Calculated properties

When the band of the symmetric C-H stretch of CH2 bonded to two C (one mode per cell) at the reacting site after the step O-H* + Si(nPr)Cl3 → O-Si(nPr)Cl2* + HCl on hydroxylated (0001) surface of α-Al2O3 at a bridging OH coverage of 15.3 nm⁻² (1.4 nm² cell) is calculated with rev-vdW-DF2 (remark: the product may have lower forms), the mean bond distance of the stretching bonds is 1.104 Å.
We ran HISS on near-interface oxygen vacancy in a-HfO2/a-InGaZnO4 (2.0 Å into the amorphous InGaZnO4 from interface 2) (remark: one site in one model; shallow levels aren't counted; a nearby site is lower; a lower state of another sort isn't counted; a lower structure may be missing) and found that its charge state stable throughout the band gap of amorphous InGaZnO4 is 2 e.
When the point defect Au_Al in AlN (charge +1, spin 3/2, about C3v symmetry, nucleus: Al with 4 N at 1.87 to 1.91 Å, 3.15 Å from the atom with the most spin, mean of 3 alike) is calculated with HSE, the ²⁷Al quadrupolar coupling constant is 5.27 MHz, the EFG asymmetry parameter η is 0.40, the spin-up minus spin-down electron count in the atom's Voronoi cell is 0.004 electrons, the s-orbital spin population in the atom's PAW sphere is -0.001 electrons, the p contribution to the site's PAW-sphere spin magnetisation is -0.001 electrons and the integrated d spin density inside the atomic PAW sphere is 0.003 electrons.
When the reactant-side complex (gas-phase protolysis, W(CH3)6 + N2H4 → W(NH2NH)(CH3)5 + CH4) (singlet) is calculated with r²SCAN-D4//ωB97X-D3(BJ) (remark: not checked against measurements), the relative enthalpy ΔH at 298 K (isolated reactants taken as zero) is -43.4 kJ/mol.
We ran LAK on r²SCAN geometries on an In atom (bonded to 5 O at 2.10 to 2.26 Å) in amorphous 4:1:1 indium-gallium-zinc oxide (defect-free, quenched sample 5) (remark: such values missed their lab check, which had only other elements; a learned potential made the glass) and found that its indium-115 quadrupolar coupling C_Q is 250 MHz.
We ran r²SCAN on HfO2:(Ca,Nb) in the polar Pca2₁ phase, on 3.12% and 6.25% of cation sites respectively (stress-free, one quasi-random Hf29Nb2CaO64 cell, uniform polarization reversal with the polar and spacer layers swapping roles) (remark: the same calculation in r2SCAN+rVV10 missed its lab check; another path to the same state is lower; real films switch at far lower fields) and found that its intrinsic coercive field from the maximum slope of the switching path, forward is 14.4 MV/cm and its intrinsic switching field from the maximum slope of the energy path, backward is 17.3 MV/cm.
We ran GGA-PBEsol on the band of the antisymmetric deformation of CH3 bonded to N (4 modes per cell) at the reacting site after the step SiMe3(NMe2) → SiMe3* + NMe2* on clean β-Si3N4(0001) surface (1.5 nm² cell) (remark: not checked against measurements; the product may have lower forms; rough, from few k-points) and found that its infrared intensity per cell, sum of the two in-plane polarizations is 87 km/mol.
When ZnEt2 adsorbed on a free monolayer of MoSe2 (coverage 0.66 per nm², intact) is calculated with r²SCAN+rVV10, the shortest nonbonded distance from Zn of the adsorbed species to Se of the substrate surface is 3.66 Å.
When the reaction C(CH3)3* → H* + CH2C(CH3)2(g) (β-hydride elimination; the group's β H atom goes to the In atom that bore the alkyl) at two bonded surface atoms (In-C(CH3)3 and bare P) on otherwise clean InP(111)A-2×2 (1.80 nm² cell) is calculated with rev-vdW-DF2//r²SCAN+rVV10 (remark: not checked against measurements; the saddle covers only part of the step), the Ea, largest rise from a local minimum to a saddle point is 1.28 eV.
We ran transition-state theory with Eckart tunneling on ωB97M-V//ωB97X-D3(BJ) on the gas-phase protolysis MoCp2Cl2 + N2H4 → Mo(NH2NH)CpCl2 + CpH (remark: this method missed its lab check on rates; needs a change of spin, so may be far slower; a far lower saddle may exist) and found that its log₁₀ k∞ at 100 °C (triplet PES, k∞ in cm³ molec⁻¹ s⁻¹) is -28.3, its log₁₀ k∞ at 200 °C (triplet PES, k∞ in cm³ molec⁻¹ s⁻¹) is -25.4, its log₁₀ k∞ at 300 °C (triplet PES, k∞ in cm³ molec⁻¹ s⁻¹) is -23.4 and its log₁₀ k∞ at 400 °C (triplet PES, k∞ in cm³ molec⁻¹ s⁻¹) is -22.1.
We ran rev-vdW-DF2 on atomic Cl adsorbed on Al/Rh-terminated RhAl(110) precovered with 4.9 I per nm² (1.01 nm² cell) and found that its nearest surface Al distance from adsorbate Cl is 2.31 Å and its nearest surface Rh distance from adsorbate Cl is 2.58 Å.
When an O atom (bonded to 2 In and 2 Zn; 3.88 Å from the defect) at interstitial H (charge -1; as H on metal; nearest metals Zn at 1.6 Å, In at 2.2 Å, Zn at 2.4 Å, Zn at 3.1 Å and In at 3.3 Å) in amorphous In-Zn oxide (In:Zn = 1:2) is calculated with r²SCAN (remark: not checked against measurements; a learned potential made the glass; usually not the lowest form at this charge; without the cell's charged background, about 0.2 eV higher per unit of positive charge; with the core hole its sign may differ), the O 1s BE shift (initial state only) vs. mean O BE of the defect-free film is -0.27 eV and the O 1s binding energy shift in the initial-state approximation, relative to the same atom without the defect is -0.04 eV.
When a Ga atom (with a share of the trapped electrons; neighbours O at 1.91, 1.95 and 1.97 Å; nearest metal Ga at 2.50 Å; 1.67 Å from the defect) at an O vacancy holding one H (charge -1; as H on metal; the missing O was bonded to 3 Ga; nearest metals Ga at 1.7 Å, Ga at 1.9 Å, Ga at 2.1 Å, Ga at 3.1 Å and Ga at 3.3 Å) in Ga2O3 in the amorphous phase is calculated with r²SCAN (remark: not checked against measurements; a learned potential made the glass; metals trap two of the electrons; includes a lasting rearrangement of the glass; without the cell's charged background, about 0.2 eV higher per unit of positive charge; with the core hole its sign may differ), the Ga 1s BE shift (initial state only) vs. mean Ga BE of the defect-free film is 0.32 eV and the Ga 1s binding energy shift in the initial-state approximation, relative to the same atom without the defect is 0.43 eV.
When the aqueous cleavage of the Si-Si bond of SiHF2-SiH3 (a cluster model of silicon) by water (helped by NH3) (3 further explicit waters, etchant at 1 mol/L, associative path) is calculated with PBE0-D3(BJ)/SMD//B3LYP-D4 (remark: this method missed its lab check), the Gibbs energy change ΔG for forming the prereaction complex from the separated reactants at 25 °C is 27.2 kJ/mol, the first transition-state Gibbs energy referenced to infinitely separated reactants (silicon–oxygen bond formation and 2 hydrogen transfers, 25 °C) is 21.4 kJ/mol, the Gibbs free energy of the first intermediate (adduct) relative to the separated reactants at 25 °C is -22.3 kJ/mol, the relative Gibbs energy of TS2 (Si-Si cleavage, 25 °C, separated reactants = 0) is 30.5 kJ/mol, the second-intermediate free energy referenced to the free reactants (bond broken, entering group bonded to the centre, 25 °C) is 15.2 kJ/mol and the ΔG‡ of TS3 (step with 2 H transfers) with respect to the separated reactants at 25 °C is 20.0 kJ/mol.
When the surface dissociation step CH3O* + * → CH3* + O* on Al/Ru-terminated RuAl(110) is calculated with harmonic transition-state theory on rev-vdW-DF2 (remark: this method missed its lab check on barriers), the log10 of the forward rate constant in s⁻¹ at 200 °C is 1.6, the log10 of the forward rate constant in s⁻¹ at 300 °C is 3.5, the log10 of the forward rate constant in s⁻¹ at 400 °C is 4.8 and the 300 °C reverse rate constant per site at unit coverages, log10(k/s⁻¹) is -2.6.
We ran HISS on the (V_C–O_C) defect complex in 4H-SiC (on the hexagonal site of C and the quasi-cubic site of C, net spin 1 μB at charge +3 and 0 μB at charge +2) (remark: one charge is never the lowest (negative U); the pair isn't bound at some charges; such values missed their lab check) and found that its Franck–Condon energy EFC in final charge state +3, from the ground-state geometry of initial charge state +2 is 0.60 eV, its Huang-Rhys parameter for charge state +3, from the relaxed geometry of charge state +2 is 12, its effective phonon energy ħΩ in charge state +3, along the +3/+2 configuration coordinate is 45 meV, its Franck–Condon energy EFC in final charge state +2, from the ground-state geometry of initial charge state +3 is 0.64 eV, its Huang-Rhys parameter for charge state +2, from the relaxed geometry of charge state +3 is 12 and its effective phonon energy ħΩ in charge state +2, along the +3/+2 configuration coordinate is 51 meV.
When the intermediate in the aqueous oxidation of the Si-H bond of Si(SiH3)(OH)2-H (a cluster model of silicon) by H2O2 with HCl (3 further explicit waters, etchant at 1 mol/L, its parts already together, multistep oxidation; at this point: adduct) is calculated with B3LYP-D4/C-PCM, the r(Si–H_leaving) is 1.474 Å.
We ran r²SCAN on CdTe (F-43m) at a substitutional As doping level of 9.0×10²⁰ cm⁻³ (Te-site dopant fraction x = 6.25%) (periodic array of neutral dopants, at the undoped r2SCAN+rVV10 lattice) (remark: not checked against measurements) and found that its spin-orbit correction to the Fermi level's depth below the valence band maximum of the undoped host with rigid bands at the same hole density is 0.146 eV.
We ran HSE06 on r²SCAN+rVV10 geometries on strontium-doped Hf0.25Zr0.75O2 in the polar Pca2_1 phase, Sr on 6.25% of cation sites with compensating V_O on 3.12% of O sites (stress-free, one quasi-random Zr23Hf7Sr2O62 cell, uniform polarization reversal through the tetragonal structure) (remark: not checked against measurements; the tetragonal structure is distorted; the reversed state isn't stable) and found that its Eb to reach the tetragonal phase is 29.9 meV per formula unit.
We ran binary-encounter-Bethe (BEB) theory on G0W0 levels//ωB97X-D3(BJ) on gaseous Ge(vinyl)4 (name: tetravinylgermane) (remark: not checked against measurements) and found that its σ_ion (total, electron impact, 10 eV) is 0.0376 Å², its σ_ion (total, electron impact, 12 eV) is 1.49 Å², its σ_ion (total, electron impact, 15 eV) is 4.40 Å², its σ_ion (total, electron impact, 20 eV) is 9.96 Å², its σ_ion (total, electron impact, 30 eV) is 18.0 Å² and its σ_ion (total, electron impact, 50 eV) is 23.9 Å².
When the gas-phase dissociation NbF5(SMe2) → NbF4(SMe2) + F is calculated with PBE0-D3(BJ)//ωB97X-D3(BJ) (remark: not checked against measurements), the bond cleavage energy at 0 K is 5.23 eV.
We ran HSE06 at r²SCAN's lattice on the (Te_As–C_As) defect complex in CuAu-type In0.5Ga0.5As (In and Ga in alternate (001) planes (the real alloy is mostly random), charge 0, Cs symmetry) and found that its mean bond length d_C–Ga from the defect C to its 2 nearest Ga atoms (64-atom host supercell, 1×1×1 k-mesh) is 2.027 Å.
We ran DFT-LDA on lanthanum-doped TiO2 anatase (2 La in place of titanium and 1 vacant oxygen site in 12 formula units) (lowest arrangement found, stress-free, space group P1, the ideal anatase cell's axes a ≤ b) (remark: the same calculation in r2SCAN+rVV10 missed its lab check; the anatase cell is probably only metastable; the anatase cell is partly reconstructed) and found that its polar soft-mode frequency ωSM along a is 122 1/cm, its soft-mode fraction of the ionic dielectric constant along b is 0.10 and its fractional soft-mode contribution to ε_ion along c is 0.09.
When a Si atom (in Cl2HSi; bonded to H and 2 Cl, and to O of the surface) of reacted SiHCl3 (split into Cl2HSi (on O) and Cl (on La)) on hydroxylated (0001) surface of hexagonal La2O3 with 10.0 OH groups per nm² (coverage 0.83 per nm²) is calculated with r²SCAN on r²SCAN+rVV10 geometries (remark: one of several forms of this termination; the surface is metastable, as it has a lower form; other products may be lower), the net Bader charge of the silicon atom in the ground state is 2.92 e.
When CO on Br-precovered Mo(110) (6.2 Br/nm²) (1.12 nm² cell) is calculated with r²SCAN+rVV10//rev-vdW-DF2 (remark: the same calculation in rev-vdW-DF2 missed its lab check on clean surfaces), the adsorption energy ΔE_ads (exothermic negative) is -2.01 eV and the adsorption energy difference from the bare surface (positive if weaker) is 0.16 eV.
When an In atom (bonded to 5 O at 2.07 to 2.33 Å) in amorphous 2:3:1 indium-gallium-zinc oxide (defect-free, quenched sample 7) is calculated with LAK on r²SCAN geometries (remark: such values missed their lab check, which had only other elements; a learned potential made the glass; the sign means little, as η is near 1), the indium-115 quadrupolar coupling C_Q is 203 MHz.
We ran HSE06 ΔSCF on r²SCAN geometries on an In atom (with a share of the trapped electrons; neighbours O at 2.08, 2.11, 2.13 and 2.28 Å; nearest metal In at 2.94 Å; 1.83 Å from the defect) at an O vacancy (charge 0; the missing O was bonded to 3 In; nearest metals In at 1.6 Å, In at 1.8 Å, In at 2.3 Å, Ga at 3.6 Å and In at 3.8 Å) in amorphous indium-gallium oxide (3:1 In:Ga) (remark: not checked against measurements; a learned potential made the glass) and found that its indium 3d core-level binding energy minus its mean value in the film without defects is -0.42 eV.
We ran PBEsol ΔSCF on r²SCAN+rVV10 geometries on an In atom (in C2H6In; bonded to 2 C, and to 2 N of the surface) of the adsorbed product of the step N-H* + InMe3 → N-InMe2* + CH4 on NH2- and H-passivated Si(100)-2×1 (one of each per dimer, NH2 lining one side of the row and H the other) (coverage 0.85 per nm²) (remark: not checked against measurements; the product may have lower forms) and found that its BE(In 3d5/2) − BE(In 3d5/2, In bonded to 3 C in gaseous InMe3) is -2.12 eV.
We ran r²SCAN+rVV10 on the reaction Se-Se + HF → Se-F + H-Se of one molecule with one Se-Se bond in As2Se3 glass (at one 2.35 Å bond picked for a low transition state, with the attacked Se bonded to 1 Se and 1 As, and the leaving Se to 1 Se and 1 As at an angle of 92° to the bond, at the transition state) (remark: a learned potential made the glass; other bonds change too; the highest of 2 saddles; the attacked bond doesn't fully break; a higher saddle may lie on the way) and found that its q_Bader(attacked Se) is 0.00 e, its Bader charge of the leaving selenium is 0.09 e, its partial charge (Bader) on the molecule's F is -0.73 e and its q_Bader(transferred H) is -0.01 e.
When a Ga atom (bonded to 1 H at 1.76 Å and 4 N at 2.00 to 2.01 Å; bonded to the added H; 4.0 Å into the GaN from the interface at the N face (000-1) of GaN) at interstitial H (charge -1; 4.6 Å into the GaN from the interface at the N face (000-1) of GaN) in a stack of Si3N4 on the polar faces of GaN is calculated with PBEsol ΔSCF on HSE06 geometries (remark: atoms' shifts narrowly missed their lab check; one small model of the interface), the EB(Ga 2p, with defect) − EB(Ga 2p, same atom without defect) is -0.75 eV, the initial-state contribution to the Ga 2p core-level shift relative to the same atom without the defect is -0.71 eV and the final-state term of ΔEB(Ga 2p) relative to the same atom in the defect-free model is -0.04 eV.
We ran r²SCAN ΔSCF on the metal atom (of those within 4 Å) whose 1s level changes most at interstitial H (charge +1) in amorphous gallium-zinc oxide (1:5 Ga:Zn) (remark: not checked against measurements; a learned potential made the glass; some sites include a lasting rearrangement of the glass) and found that its Ga 2p ΔBE spread (1σ over the 6 selected sites that are Ga) is 0.34 eV and its Zn 2p ΔBE spread (1σ over the 22 selected sites that are Zn) is 0.37 eV.
When the cleavage of the Si–O bond in Si(C2H5)(CH3)2-OSiH3 (a model cluster for a silylated oxide or low-k dielectric) by aqueous OH⁻ (3 further explicit waters, etchant at 1 mol/L, associative path) is calculated with LC-ωPBE-D3(BJ)/SMD//B3LYP-D4 (remark: this method missed its lab check; the change with temperature is unreliable), the log₁₀(k_TST/s⁻¹) per bond (80 °C, [etchant] = 1 M) is -0.6.